{"compound": "calcium pyroniobate (Ca2Nb2O7)", "space_group": "C2/m", "method": "r2SCAN, of the electrons alone, at long wavelengths", "birefringence": 0.102, "refractive index": 1.835, "experiment": "Ca2Nb2O7 (phase not stated): refractive index = 2.17 (single crystal, greatest principal value)"}
{"compound": "CrAl3O6", "space_group": "R3", "method": "HSE06, on the structure from r2SCAN+U, of the electrons alone, at long wavelengths", "birefringence": 0.012, "refractive index": 1.881}